[HSE06@PBE] ordered Hg0.5Zn0.5S0.75Se0.25 (Pm), in the Cd2Zn2S3Se lattice: theoretical minimum direct band gap = 0.953 eV
[HSE06@PBE] B-Ta2O5 (C2/c): theoretical E_gap = 5.01 eV [measured: Ta2O5 (phase not stated): band gap 4.0 eV (approximate)]
[GGA-PBEsol] Fe2Pt3Co3 (P4mm), +0.8% biaxial strain in the (001) plane: length of lattice vector a = 3.766 angstrom, c-axis lattice parameter = 7.111 angstrom, density = 14.39 g/cm³, avg. NN distance rNN = 2.512 angstrom, d_min(Pt–first shell) = 2.546 angstrom, maximum first-shell Pt–neighbour separation r_max = 2.784 angstrom
[DFT-LDA] lanthanum yttrium aluminum oxide La2YAl3O9 (P-3m1), ε_[11-20] = +1.6%, uniaxial: theoretical minimum direct band gap = 3.262 eV